Relaxed structures from a DFT study of an N vacancy near the interface of Si3N4 on GaN(1-100)

They can include metastable forms and reference structures, such as a clean host or a free molecule. Learned potentials proposed many of the starting structures, and made any amorphous part.

A periodic cell (Ga80H18N149Si50, charge -4, net moment 1 μB), relaxed in r2SCAN:
297
Lattice="12.7344 0 0 0 10.3688 0 -0.7444 -0.0573 24.4299" pbc="T T T"
Ga 4.705 2.407 0.418
Ga 7.805 2.586 0.466
N 4.571 4.461 0.512
Ga 10.979 2.451 0.592
N 1.436 9.584 0.588
Ga 1.459 2.49 0.705
N 1.281 4.555 0.696
N 7.698 4.607 0.694
N 10.856 9.695 0.681
N 10.827 4.473 0.76
N 4.781 9.662 0.81
Ga 1.285 7.678 0.929
Ga 4.557 7.729 0.935
Ga 7.722 7.715 0.972
Ga 10.851 7.738 0.95
N 7.796 9.652 0.968
N 3.158 1.89 1.484
N 6.27 1.976 1.547
N 9.346 1.954 1.536
N 12.548 1.925 1.576
Ga 2.942 5.067 1.611
Ga 3.068 10.317 1.631
Ga 12.568 10.363 1.563
Ga 9.378 0.019 1.747
Ga 6.099 5.113 1.693
Ga 12.449 5.14 1.729
N 2.92 7.028 1.722
Ga 6.237 0.041 1.793
Ga 9.282 5.141 1.762
N 6.116 7.052 1.829
N 9.29 7.081 1.879
N 12.426 7.12 1.857
Ga 2.826 2.354 3.427
Ga 6.153 2.549 3.447
N 3.076 9.576 3.404
N 12.585 9.751 3.439
Ga 9.354 2.555 3.461
N 2.943 4.428 3.455
N 6.126 4.489 3.502
N 12.46 4.563 3.53
N 9.296 4.499 3.556
Ga 2.958 7.676 3.56
Ga 6.125 7.733 3.626
Ga 12.515 7.794 3.642
N 6.197 9.694 3.576
N 9.382 9.718 3.553
Ga -0.015 2.585 3.716
Ga 9.323 7.763 3.658
Ga 1.532 0.176 4.332
Ga 11.008 0.001 4.425
N 4.578 1.908 4.379
N 7.751 1.929 4.399
N 10.913 1.931 4.409
Ga 1.364 5.116 4.432
Ga 4.506 5.087 4.423
Ga 4.556 10.331 4.42
Ga 7.704 5.143 4.465
Ga 10.903 5.161 4.478
N 4.54 7.047 4.495
N 1.371 7.081 4.481
N 7.719 7.096 4.524
N 10.911 7.12 4.537
Ga 7.779 10.355 4.467
Ga 1.196 2.529 6.085
Ga 4.504 2.541 6.228
N 1.366 9.684 6.222
Ga 10.914 2.543 6.271
Ga 7.715 2.556 6.26
N 1.365 4.541 6.299
N 4.535 4.497 6.277
N 7.707 4.506 6.295
N 10.893 4.504 6.311
Ga 1.363 7.745 6.294
Ga 4.529 7.738 6.305
Ga 7.712 7.744 6.339
Ga 10.903 7.752 6.348
N 4.534 9.692 6.26
N 7.745 9.697 6.285
N 10.943 9.7 6.269
Ga 2.918 -0.004 7.144
N 2.898 1.943 7.155
N 6.118 1.933 7.197
N 9.303 1.923 7.206
Ga 2.946 5.141 7.203
Ga 6.113 5.144 7.21
Ga 9.299 5.136 7.224
Ga 12.509 5.135 7.206
N 2.953 7.099 7.226
N 6.12 7.1 7.242
N 9.297 7.091 7.25
N 12.497 7.092 7.226
Ga -0.189 10.337 7.179
Ga 9.348 10.342 7.168
Ga 6.127 10.351 7.15
N 12.446 1.899 7.286
Ga 2.946 2.577 8.991
Ga 6.133 2.583 9.043
Ga -0.249 7.727 9.037
Ga 2.942 7.763 9.028
N -0.193 9.674 9.041
N 2.948 9.714 9.009
N 6.139 9.717 8.975
N 9.335 9.679 8.991
Ga -0.222 2.534 9.078
Ga 9.323 2.548 9.05
N -0.228 4.488 9.061
N 2.973 4.527 9.066
N 6.13 4.53 9.065
N 9.278 4.498 9.075
Ga 9.275 7.726 9.072
Ga 6.12 7.764 9.061
Ga 4.549 0.037 9.855
Ga 7.74 -0.019 9.861
N 10.879 7.046 9.949
N 1.346 7.09 9.95
Ga 10.928 10.293 9.905
N 1.403 1.909 10.011
N 7.733 1.941 10.001
N 10.911 1.873 10.01
N 4.528 1.991 10.001
Ga 1.368 5.131 9.957
Ga 10.895 5.095 9.95
Ga 4.559 5.172 10.007
Ga 7.693 5.152 10.034
N 4.523 7.126 9.985
N 7.681 7.104 10.045
Ga 1.387 10.326 9.982
N 7.747 9.688 11.645
N 4.603 9.786 11.646
Ga 1.289 7.742 11.737
N 10.937 9.59 11.702
Ga 1.458 2.53 11.831
Ga 10.953 2.461 11.835
Ga 7.783 2.6 11.844
Ga 4.545 2.678 11.846
N 10.89 4.406 11.772
N 1.397 4.478 11.801
Ga 10.825 7.649 11.756
Ga 4.481 7.827 11.767
N 4.601 4.629 11.894
N 7.648 4.553 11.915
Ga 7.636 7.761 11.885
N 1.425 9.696 11.867
Ga 6.213 0.061 12.537
N 6.156 1.98 12.649
N -0.311 6.972 12.648
Ga 9.346 10.15 12.616
Ga -0.244 4.968 12.705
N 2.846 7.113 12.716
Ga -0.238 10.255 12.741
Ga 3.126 -0.025 12.763
N 9.367 1.732 12.817
N -0.1 1.859 12.768
Ga 9.319 4.963 12.782
Ga 2.937 5.174 12.762
N 9.261 6.948 12.784
N 3.027 1.933 13.005
Ga 6.114 5.308 13.033
N 5.985 7.394 12.955
H 6.143 2.166 13.653
H 11.982 9.903 14.145
Si 2.668 7.998 14.227
N 3.835 9.187 14.168
N 8.966 9.215 14.225
Si -0.303 7.432 14.306
N 9.294 3.891 14.385
N -0.31 4.048 14.36
N 3.158 4.362 14.433
Si 9.278 7.556 14.446
Si 5.449 8.568 14.353
N 6.364 9.989 14.379
Si 9.575 2.199 14.514
Si -0.109 2.387 14.462
Si 2.909 2.669 14.648
N 1.055 8.458 14.635
N 6.023 5.004 15.013
N 10.879 7.529 14.982
N 11.163 1.792 15.147
Si 7.868 10.056 15.187
N 1.398 2.158 15.413
N 0.28 6.296 15.433
H 11.168 0.86 15.545
Si 4.474 4.433 15.529
N 8.427 6.336 15.516
N 8.578 1.242 15.643
N 2.879 7.151 15.689
N 4.273 2.662 15.811
N 5.578 7.588 15.764
Si 9.181 4.695 15.86
Si -0.356 4.827 15.852
Si 6.761 6.313 16.036
H 10.933 7.301 15.967
Si 1.278 7.446 16.092
H 7.331 3.531 16.482
N 10.78 4.861 16.517
N 7.682 9.063 16.555
Si 4.194 7.124 16.69
H 6.711 8.799 16.689
N 2.239 0.116 16.896
N 8.26 3.573 16.902
N 4.259 5.382 16.996
Si 1.623 1.764 17.144
H 1.593 4.865 17.109
N 0.651 4.509 17.238
Si 8.664 1.895 17.302
Si 4.429 2.247 17.47
N 0.808 8.022 17.572
H 9.914 9.771 17.564
Si 1.052 9.722 17.85
N 6.614 6.263 17.907
Si 8.541 9.474 17.945
N 12.059 9.955 17.931
N 4.797 0.6 18.014
N 2.857 2.518 18.149
Si 10.867 5.358 18.119
N 3.849 8.103 18.081
Si 3.441 9.846 18.1
N 5.632 3.296 18.226
N 7.759 0.676 18.311
N 0.246 2.009 18.281
N 10.119 2.126 18.276
Si 5.37 5.097 18.256
N 10.909 7.052 18.295
Si 12.094 8.219 18.466
Si 11.514 1.051 18.713
Si 0.381 3.713 18.736
H 2.33 6.209 18.841
Si 6.223 0.279 19.018
N 9.342 5.147 18.974
N 8.476 8.085 18.959
N 11.586 4.247 19.234
N 2.099 9.853 19.237
Si 6.875 7.511 19.274
Si 9.979 3.532 19.413
Si 9.55 6.85 19.398
Si 3.417 6.998 19.412
N 6.055 9.008 19.398
N 4.745 5.841 19.712
Si 5.821 2.776 19.895
Si 2.769 2.892 19.875
N 1.585 4.184 19.911
H 7.533 4.358 19.88
N -0.135 8.358 20.07
H 5.374 8.943 20.151
N 11.041 0.431 20.344
N 6.035 1.177 20.484
N 4.336 3.259 20.488
Si 1.494 8.933 20.522
N 6.986 3.838 20.569
N 2.825 7.825 20.808
N 9.464 2.838 20.918
N 2.142 1.831 21.035
H 12.046 3.422 21.013
N 9.993 6.888 21.011
N 6.895 7.211 20.99
Si 4.769 4.79 21.122
H 10.68 6.16 21.229
Si 11.876 9.491 21.167
H 6.986 6.249 21.278
H 2.852 1.267 21.491
Si 10.624 1.697 21.538
N -0.626 2.517 21.457
Si 1.735 4.986 21.482
N 0.696 9.779 21.794
Si 8.041 3.236 21.878
N 3.34 5.156 21.893
Si 0.935 2.326 22.151
Si 5.91 1 22.279
N 1.166 6.404 22.363
Si 9.794 7.822 22.398
Si 6.956 8.258 22.44
H 11.535 3.895 22.515
Si 2.616 7.474 22.516
N 10.994 9.043 22.532
N 1.159 3.929 22.649
N 8.528 9.026 22.617
N 5.761 9.572 22.626
N 5.587 4.858 22.672
N 8.451 4.613 22.845
N 11.432 4.853 22.847
N 7.132 2.101 22.88
N 2.693 9.2 23.074
N 4.446 1.243 23.238
N 10.138 1.312 23.153
Si 4.074 5.288 23.439
Si 9.853 10.024 23.387
Si 1.206 10.084 23.384
N 0.962 1.383 23.541
Si 0.31 5.212 23.46
Si 6.996 5.331 23.53
Si 4.205 9.912 23.507
Si 9.946 5.158 23.603
N 6.905 7.029 23.643
N 9.896 6.823 23.742
N 3.763 6.932 23.653
H -0.028 6.743 24.122
H 7.004 9.863 24.417

A periodic cell (Ga80H18N149Si50, charge -3), relaxed in r2SCAN:
297
Lattice="12.7344 0 0 0 10.3688 0 -0.7444 -0.0573 24.4299" pbc="T T T"
H 7.688 9.922 0
Ga 4.661 2.428 0.465
Ga 10.912 2.435 0.508
Ga 7.772 2.593 0.474
N 4.557 4.493 0.524
N 1.4 9.604 0.593
Ga 1.466 2.51 0.692
N 1.295 4.579 0.691
N 7.68 4.613 0.701
N 10.801 9.674 0.656
N 10.809 4.457 0.753
Ga 1.245 7.697 0.929
Ga 10.827 7.718 0.946
Ga 4.528 7.773 0.941
N 4.715 9.709 0.851
Ga 7.695 7.72 0.977
N 7.744 9.657 0.982
N 12.491 1.89 1.408
N 9.319 1.943 1.528
Ga 12.508 10.328 1.518
N 3.118 1.957 1.575
N 6.245 2.001 1.571
Ga 2.945 5.168 1.592
Ga 2.993 0.024 1.688
Ga 9.342 0.006 1.74
Ga 6.086 5.138 1.701
Ga 12.448 5.086 1.733
Ga 6.196 0.068 1.808
Ga 9.272 5.134 1.758
N 2.89 7.136 1.752
N 6.083 7.077 1.84
N 12.397 7.05 1.84
N 9.263 7.074 1.88
Ga 0.097 2.376 3.382
N 3.012 4.629 3.425
N 12.439 9.621 3.36
Ga 9.379 2.544 3.454
Ga 6.144 2.576 3.464
N 12.509 4.436 3.536
N 6.135 4.522 3.517
N 2.888 9.766 3.515
Ga 2.771 2.647 3.552
N 9.304 4.485 3.551
Ga 12.457 7.721 3.621
Ga 2.881 7.792 3.595
Ga 6.107 7.774 3.629
N 6.133 9.73 3.595
N 9.328 9.71 3.555
Ga 9.311 7.749 3.658
Ga 4.489 0.02 4.444
N 7.76 1.939 4.402
N 10.975 1.921 4.365
N 4.565 1.954 4.397
Ga 1.384 5.109 4.42
Ga 4.536 5.186 4.431
Ga 10.976 10.352 4.4
Ga 7.744 -0.005 4.467
Ga 1.203 0.211 4.452
Ga 10.937 5.087 4.461
Ga 7.722 5.15 4.461
N 1.329 7.079 4.496
N 4.504 7.148 4.497
N 7.697 7.105 4.527
N 10.879 7.051 4.542
Ga 1.55 2.424 6.059
Ga 11 2.516 6.227
Ga 4.562 2.56 6.244
Ga 7.77 2.56 6.257
N 1.39 4.492 6.282
N 4.566 4.522 6.274
N 7.732 4.512 6.297
N 10.918 4.473 6.31
Ga 1.359 7.705 6.318
Ga 7.722 7.748 6.338
Ga 10.916 7.723 6.337
Ga 4.533 7.762 6.32
N 1.381 9.618 6.305
N 4.546 9.709 6.279
N 7.752 9.701 6.289
N 10.958 9.678 6.261
Ga 6.144 -0.005 7.155
N -0.165 1.906 7.211
N 6.181 1.945 7.211
N 9.367 1.915 7.189
Ga -0.194 5.091 7.19
Ga 2.963 5.122 7.2
Ga 9.331 5.127 7.211
Ga 6.14 5.154 7.213
N 2.968 7.077 7.24
N 6.13 7.111 7.249
N 9.304 7.083 7.25
N 12.493 7.052 7.237
Ga -0.17 10.335 7.176
Ga 2.941 10.336 7.186
Ga 9.37 10.333 7.154
N 3.07 1.899 7.295
Ga -0.17 2.52 9.025
Ga 9.365 2.542 9.029
Ga -0.237 7.718 9.03
Ga 2.957 7.745 9.037
N -0.181 9.669 9.048
N 2.973 9.691 9.046
N 6.157 9.725 8.982
N 9.351 9.675 8.986
Ga 3.008 2.572 9.063
Ga 6.17 2.586 9.054
N -0.203 4.472 9.058
N 2.999 4.523 9.08
N 6.154 4.532 9.068
N 9.301 4.493 9.07
Ga 9.294 7.722 9.065
Ga 6.136 7.77 9.064
Ga 4.572 0.036 9.872
Ga 7.765 -0.018 9.862
Ga 10.921 5.086 9.939
N 10.892 7.04 9.947
Ga 10.944 10.288 9.902
N 1.431 1.898 10.019
N 7.776 1.944 10.001
N 10.955 1.87 9.983
Ga 1.386 5.123 9.955
Ga 4.585 5.171 10.012
Ga 7.719 5.152 10.028
N 1.356 7.082 9.954
N 4.546 7.122 9.992
N 7.699 7.104 10.043
Ga 1.402 10.316 9.987
N 4.589 1.991 10.059
N 7.764 9.687 11.644
Ga 1.304 7.735 11.74
N 10.951 9.585 11.7
N 4.627 9.78 11.656
Ga 1.466 2.522 11.835
Ga 10.982 2.456 11.815
Ga 7.809 2.597 11.845
N 10.906 4.4 11.761
N 1.415 4.468 11.798
Ga 10.838 7.644 11.752
Ga 4.497 7.823 11.773
Ga 4.589 2.675 11.888
N 4.621 4.624 11.9
N 7.666 4.552 11.908
Ga 7.655 7.762 11.882
N 1.438 9.69 11.872
Ga 6.234 0.057 12.544
N -0.297 6.962 12.638
Ga 9.365 10.148 12.618
N 6.198 1.977 12.677
Ga -0.229 4.961 12.701
N 2.862 7.107 12.712
Ga -0.225 10.247 12.749
N 9.39 1.735 12.799
N -0.09 1.851 12.762
Ga 9.339 4.962 12.779
Ga 2.95 5.17 12.763
N 9.274 6.946 12.774
Ga 3.143 10.336 12.764
N 6.008 7.377 12.945
N 3.045 1.93 12.996
Ga 6.131 5.303 13.038
H 6.206 2.151 13.683
H 11.98 9.902 14.146
Si 2.675 7.991 14.227
N 3.845 9.178 14.161
N 8.977 9.21 14.22
Si -0.292 7.422 14.298
N 9.3 3.889 14.373
N -0.308 4.045 14.351
N 3.166 4.356 14.425
Si 9.285 7.55 14.442
Si 5.458 8.56 14.355
N 6.376 9.976 14.377
Si 9.585 2.198 14.507
Si -0.102 2.384 14.459
Si 2.916 2.666 14.648
N 1.061 8.453 14.621
N 6.027 5.002 14.999
N 10.888 7.517 14.968
N 11.17 1.788 15.138
Si 7.88 10.049 15.187
N 1.404 2.152 15.401
N 0.293 6.287 15.42
Si 4.48 4.428 15.525
N 8.429 6.333 15.503
H 11.174 0.865 15.556
N 8.583 1.24 15.629
N 2.882 7.149 15.689
N 4.279 2.657 15.807
Si -0.354 4.824 15.847
N 5.579 7.581 15.758
Si 9.182 4.691 15.853
Si 6.765 6.313 16.038
H 10.943 7.3 15.956
Si 1.28 7.444 16.09
H 7.329 3.524 16.451
N 10.781 4.859 16.507
N 7.69 9.056 16.552
Si 4.196 7.121 16.693
H 6.714 8.812 16.692
N 2.233 0.113 16.892
N 8.252 3.57 16.882
N 4.264 5.377 16.987
Si 1.62 1.761 17.142
H 1.589 4.865 17.11
N 0.647 4.505 17.233
Si 8.656 1.894 17.296
Si 4.426 2.245 17.47
N 0.798 8.021 17.564
H 9.908 9.772 17.575
Si 1.044 9.721 17.846
N 6.609 6.261 17.903
N 12.051 9.954 17.92
N 4.789 0.6 18.016
Si 8.535 9.474 17.953
N 2.852 2.522 18.14
Si 10.862 5.355 18.113
N 3.845 8.103 18.079
Si 3.433 9.846 18.101
N 5.626 3.294 18.23
N 7.747 0.676 18.305
N 0.238 2.009 18.27
N 10.11 2.127 18.265
Si 5.367 5.094 18.256
N 10.9 7.05 18.287
Si 12.084 8.219 18.461
Si 11.505 1.049 18.703
Si 0.373 3.712 18.732
H 2.322 6.215 18.842
Si 6.213 0.283 19.025
N 9.332 5.142 18.956
N 8.464 8.083 18.965
N 11.577 4.242 19.23
N 2.087 9.852 19.234
Si 6.862 7.513 19.281
Si 9.967 3.532 19.405
Si 9.539 6.844 19.389
Si 3.41 7.003 19.415
N 6.046 9.012 19.399
N 4.739 5.843 19.707
Si 5.806 2.776 19.903
Si 2.759 2.896 19.867
N 1.578 4.188 19.903
H 7.518 4.358 19.885
N -0.146 8.363 20.065
H 5.357 8.944 20.145
N 11.03 0.434 20.332
N 6.019 1.178 20.495
N 4.321 3.265 20.491
Si 1.48 8.939 20.525
N 6.968 3.843 20.575
N 2.817 7.836 20.81
N 9.447 2.841 20.91
N 2.121 1.828 21.013
H 12.037 3.403 21.018
N 9.972 6.871 21.004
N 6.865 7.213 20.995
Si 4.759 4.795 21.124
H 10.659 6.144 21.227
Si 11.859 9.492 21.163
H 6.941 6.25 21.285
H 2.818 1.238 21.453
Si 10.602 1.693 21.526
N -0.644 2.51 21.489
Si 1.729 4.994 21.473
N 0.675 9.78 21.802
Si 8.024 3.236 21.88
N 3.332 5.181 21.892
Si 0.935 2.327 22.15
Si 5.882 1.01 22.298
N 1.153 6.409 22.353
Si 9.764 7.812 22.385
Si 6.919 8.26 22.445
H 11.532 3.896 22.52
Si 2.605 7.48 22.516
N 10.959 9.041 22.514
N 1.154 3.934 22.638
N 8.494 9.017 22.6
N 5.574 4.864 22.676
N 5.728 9.583 22.654
N 7.109 2.11 22.891
N 8.437 4.609 22.85
N 11.425 4.856 22.852
N 10.082 1.3 23.126
N 2.676 9.203 23.084
N 4.426 1.265 23.272
Si 0.305 5.218 23.449
Si 4.065 5.305 23.442
Si 9.805 10.011 23.364
Si 1.196 10.09 23.391
N 1.018 1.395 23.544
Si 6.984 5.334 23.534
Si 4.169 9.938 23.537
Si 9.935 5.157 23.602
N 9.867 6.819 23.733
N 3.739 6.943 23.672
N 6.877 7.032 23.651
H -0.012 6.782 24.101

A periodic cell (Ga80H18N149Si50, charge -2, net moment 1 μB), relaxed in r2SCAN:
297
Lattice="12.7344 0 0 0 10.3688 0 -0.7444 -0.0573 24.4299" pbc="T T T"
H 7.701 9.93 0.005
Ga 4.68 2.438 0.444
Ga 10.921 2.451 0.505
Ga 7.779 2.603 0.472
N 4.559 4.498 0.525
N 1.414 9.625 0.601
Ga 1.465 2.532 0.651
N 1.293 4.601 0.686
N 7.686 4.621 0.704
N 10.824 9.695 0.675
N 10.818 4.475 0.752
Ga 1.259 7.716 0.92
Ga 10.831 7.737 0.944
Ga 4.54 7.777 0.94
N 4.723 9.713 0.857
Ga 7.704 7.729 0.978
N 7.757 9.666 0.989
N 12.508 1.917 1.429
N 3.12 1.955 1.533
N 9.331 1.959 1.533
Ga 12.531 10.352 1.528
N 6.248 2.007 1.572
Ga 2.947 5.18 1.581
Ga 3.005 0.016 1.673
Ga 9.353 0.023 1.743
Ga 6.093 5.143 1.698
Ga 12.446 5.142 1.713
Ga 6.206 0.074 1.808
Ga 9.277 5.146 1.755
N 2.898 7.141 1.757
N 6.092 7.083 1.842
N 9.273 7.087 1.883
N 12.408 7.107 1.851
Ga 0.072 2.498 3.348
Ga 2.781 2.63 3.414
N 2.997 4.603 3.422
N 12.521 9.708 3.416
Ga 6.136 2.58 3.46
Ga 9.388 2.557 3.451
N 6.131 4.524 3.515
N 12.498 4.492 3.516
N 2.901 9.771 3.515
N 9.308 4.497 3.552
Ga 2.895 7.792 3.595
Ga 6.114 7.775 3.63
Ga 12.483 7.77 3.634
N 6.142 9.737 3.598
N 9.353 9.727 3.56
Ga 9.317 7.762 3.659
Ga 4.502 0.02 4.446
Ga 10.99 0.002 4.415
N 7.761 1.944 4.397
N 11.018 1.943 4.358
N 4.515 1.962 4.378
Ga 1.38 5.123 4.41
Ga 4.531 5.176 4.426
Ga 7.755 -0.001 4.47
Ga 1.295 0.183 4.535
Ga 10.93 5.119 4.46
Ga 7.72 5.154 4.461
N 1.342 7.086 4.501
N 4.508 7.139 4.494
N 7.705 7.11 4.525
N 10.897 7.083 4.536
Ga 1.452 2.354 6.134
Ga 10.983 2.524 6.232
Ga 4.547 2.555 6.238
N 1.386 4.426 6.246
Ga 7.759 2.561 6.256
N 4.56 4.513 6.266
N 7.728 4.511 6.293
N 10.915 4.478 6.299
Ga 1.361 7.689 6.331
Ga 4.531 7.747 6.32
Ga 7.722 7.746 6.339
Ga 10.917 7.721 6.342
N 1.378 9.6 6.333
N 4.543 9.7 6.276
N 7.753 9.7 6.287
N 10.958 9.68 6.265
Ga 6.144 -0.015 7.156
N -0.199 1.886 7.236
N 6.163 1.938 7.198
N 9.359 1.913 7.182
Ga -0.195 5.071 7.183
Ga 2.954 5.095 7.192
Ga 6.135 5.149 7.212
Ga 9.325 5.126 7.214
N 12.498 7.032 7.236
N 2.964 7.053 7.237
N 6.128 7.105 7.245
N 9.306 7.081 7.247
Ga -0.187 10.309 7.207
Ga 2.95 10.317 7.203
Ga 9.365 10.329 7.161
N 3.035 1.892 7.269
Ga 9.358 2.536 9.031
Ga 6.163 2.578 9.05
N -0.205 4.462 9.049
Ga -0.24 7.698 9.038
Ga 2.955 7.726 9.041
N 2.972 9.677 9.048
N 6.155 9.717 8.978
N 9.348 9.669 8.986
Ga -0.183 2.512 9.052
Ga 2.996 2.561 9.058
N 2.991 4.51 9.069
N 6.149 4.523 9.061
N 9.298 4.486 9.065
Ga 9.29 7.715 9.068
Ga 6.134 7.76 9.065
N -0.187 9.65 9.059
Ga 4.572 0.023 9.876
Ga 10.917 5.078 9.94
N 10.888 7.03 9.946
Ga 7.761 10.343 9.864
Ga 10.937 10.276 9.914
N 1.426 1.885 10.017
N 7.768 1.936 9.993
N 10.945 1.859 9.987
N 4.578 1.98 10.042
Ga 1.382 5.111 9.958
Ga 7.714 5.144 10.029
Ga 4.581 5.16 10.01
N 1.354 7.069 9.954
N 4.544 7.111 9.99
N 7.696 7.096 10.039
Ga 1.4 10.301 9.997
N 7.762 9.679 11.642
Ga 1.301 7.725 11.744
N 10.947 9.575 11.705
N 4.624 9.77 11.655
Ga 10.976 2.448 11.824
Ga 1.463 2.511 11.84
Ga 7.804 2.59 11.845
N 10.903 4.391 11.757
N 1.411 4.457 11.795
Ga 10.834 7.635 11.756
Ga 4.494 7.813 11.775
Ga 4.581 2.666 11.881
N 7.663 4.543 11.904
N 4.617 4.614 11.892
Ga 7.652 7.754 11.884
N 1.435 9.68 11.873
Ga 6.232 0.048 12.544
N -0.3 6.952 12.635
Ga 9.36 10.14 12.623
N 6.19 1.968 12.666
Ga -0.232 4.953 12.702
N 2.86 7.097 12.709
N 9.384 1.729 12.798
N -0.094 1.843 12.762
Ga 9.335 4.955 12.78
Ga 2.948 5.162 12.762
N 9.271 6.939 12.772
Ga -0.227 10.238 12.757
Ga 3.141 10.328 12.767
N 6.006 7.368 12.942
N 3.042 1.922 12.992
Ga 6.127 5.296 13.038
H 6.195 2.145 13.672
Si 2.673 7.982 14.227
N 3.843 9.169 14.157
N 8.969 9.203 14.221
H 11.973 9.898 14.152
Si -0.294 7.415 14.296
N 9.297 3.884 14.372
N -0.312 4.039 14.351
N 3.166 4.349 14.422
Si 9.282 7.544 14.442
Si 5.456 8.555 14.355
N 6.372 9.972 14.376
Si 9.581 2.193 14.509
Si -0.105 2.379 14.46
Si 2.915 2.66 14.649
N 1.059 8.447 14.615
N 6.025 4.998 14.997
N 10.886 7.513 14.963
N 11.166 1.783 15.137
Si 7.875 10.045 15.19
N 1.402 2.149 15.399
N 0.291 6.283 15.419
Si 4.479 4.424 15.524
N 8.427 6.329 15.5
H 11.169 0.861 15.559
N 8.578 1.236 15.63
N 2.878 7.144 15.689
N 4.279 2.653 15.805
Si -0.358 4.821 15.847
N 5.576 7.576 15.756
Si 9.181 4.688 15.853
Si 6.765 6.311 16.037
H 10.941 7.301 15.953
Si 1.276 7.441 16.09
H 7.326 3.524 16.454
N 10.779 4.857 16.509
N 7.683 9.053 16.555
Si 4.194 7.117 16.692
H 6.707 8.812 16.696
N 2.233 0.114 16.891
N 8.251 3.568 16.883
N 4.264 5.373 16.987
Si 1.62 1.762 17.141
H 1.59 4.863 17.106
N 0.648 4.504 17.23
Si 8.653 1.892 17.298
Si 4.427 2.243 17.47
N 0.794 8.022 17.562
H 9.905 9.77 17.573
Si 1.042 9.722 17.843
N 6.61 6.262 17.902
N 12.049 9.956 17.924
N 4.788 0.6 18.021
Si 8.532 9.473 17.952
N 2.852 2.525 18.138
Si 10.859 5.357 18.114
N 3.845 8.102 18.078
Si 3.433 9.846 18.098
N 5.626 3.293 18.231
N 7.745 0.675 18.308
N 0.238 2.011 18.27
N 10.107 2.127 18.268
Si 5.369 5.094 18.254
N 10.897 7.052 18.29
Si 12.081 8.221 18.46
Si 11.505 1.053 18.703
Si 0.372 3.714 18.729
H 2.325 6.214 18.851
Si 6.213 0.282 19.028
N 9.33 5.145 18.963
N 8.461 8.085 18.967
N 11.576 4.243 19.231
N 2.086 9.851 19.231
Si 6.859 7.514 19.283
Si 9.964 3.534 19.405
Si 9.538 6.849 19.391
Si 3.415 7.005 19.415
N 6.042 9.012 19.406
N 4.748 5.849 19.708
Si 5.805 2.779 19.903
Si 2.762 2.899 19.861
N 1.577 4.189 19.904
H 7.513 4.365 19.889
N -0.149 8.365 20.067
H 5.344 8.943 20.144
N 11.035 0.444 20.34
N 6.022 1.182 20.5
N 4.32 3.27 20.494
Si 1.48 8.936 20.518
N 6.962 3.851 20.58
N 2.822 7.841 20.811
N 9.444 2.844 20.914
N 2.114 1.828 21
H 12.036 3.407 20.991
N 9.976 6.887 21.007
N 6.872 7.221 21.003
Si 4.769 4.8 21.122
H 10.673 6.168 21.225
Si 11.864 9.499 21.163
H 6.973 6.26 21.293
H 2.794 1.206 21.42
Si 10.605 1.705 21.53
N -0.647 2.53 21.492
Si 1.738 4.997 21.468
N 0.683 9.778 21.8
Si 8.024 3.245 21.88
N 3.34 5.193 21.889
Si 0.935 2.335 22.134
Si 5.888 1.017 22.298
N 1.157 6.412 22.352
Si 9.772 7.828 22.387
Si 6.927 8.27 22.448
H 11.537 3.911 22.498
Si 2.61 7.485 22.513
N 10.969 9.056 22.524
N 1.167 3.937 22.639
N 8.502 9.032 22.619
N 5.577 4.867 22.682
N 5.734 9.592 22.663
N 7.114 2.118 22.898
N 8.44 4.619 22.852
N 11.431 4.866 22.85
N 10.101 1.317 23.144
N 2.681 9.209 23.093
N 4.43 1.271 23.277
Si 0.311 5.223 23.434
Si 4.069 5.312 23.439
Si 9.819 10.025 23.375
Si 1.201 10.097 23.383
N 1.003 1.401 23.529
Si 6.987 5.343 23.535
Si 4.176 9.943 23.537
Si 9.939 5.171 23.594
N 9.878 6.833 23.737
N 3.739 6.948 23.675
N 6.884 7.041 23.655
H 0 6.815 24.095
